Computed values

DFT-LDA gives Ca3NF3 [P21/m, #11] a theoretical smallest direct gap of 2.106 eV.
HSE06 hybrid DFT predicts that Ru5Ni [P-6m2] (at 20 GPa) has a theoretical band gap of 0.00 eV.
HSE06 hybrid DFT predicts that In3AlSb4 [Pm] has a volume of 33.5 Å³/atom.
PET-MAD-S 1.6 (machine-learned potential) gives ScAgPb [F-43m, #216] a volume of 23.9 Å³/atom.